Calculated properties

r²SCAN predicts that a neutral Si-on-Ge antisite in GeSi7 (R3) (32-atom cell, Ge-rich) (remark: doubtful: it includes the strain energy of another functional's geometry) has an E$_{f}$ of -0.27 eV.